Simulation summary

[r²SCAN on r²SCAN+rVV10 geometries] α-cristobalite SiO₂(101) with 4.9 Q³ silanols/nm², surface O atom (bonded to Si, and to Al of the adsorbate; 0.3 Å below the adsorbate-free surface's top heavy atom) beside the adsorbed product of the step O-AlMe(OiPr)* → O-AlHMe* + Me2C=O (earlier: AlMe2(OiPr) monomer binds at O-H and loses Me as CH4), coverage 0.61 per nm² (remark: the product may have lower forms): ground-state Bader charge of O = -1.63 e, Bader charge of O with the core hole (hole charge included) = -0.90 e
[RPBE on r²SCAN geometries] ruthenium monosilicide (RuSi) (Pm-3m), Ir substituting for Si (remark: not checked against measurements): defect formation energy of dissolved Ir, chemical potentials fixed by bulk Ir and bulk Si = 2.80 eV
[PBEsol+SOC + Landauer transport] C at the Σ5 (310)[001] symmetric tilt boundary in body-centred cubic W, interstitial, 1.26 solute atoms per nm² (remark: the same calculation in r2SCAN missed its lab check on pure metals' clean boundaries; may not be converged): excess specific resistance relative to the clean boundary = 0.010 fΩ m², area-normalized resistance = 1.25 fΩ m², average electron reflection coefficient = 50.2 %, Landauer conductance per unit area = 0.4018 ×10¹⁵ S/m²
[r²SCAN+rVV10//rev-vdW-DF2] the reaction SiHOC(CF3)(CHC(CF3)(O))* → SiOC(CF3)(CHC(CF3)(O))* + H* on Rh(100) (remark: not checked against measurements): reaction energy E_rxn, non-interacting separate adsorbates = -0.30 eV